tetragonal Sn2Sc2Ca in P4mm
functional: HSE06
remark: doubtful: the step to a band edge, which was taken from another method's bands, may not hold here
theoretical minimum direct band gap: 0.598 eV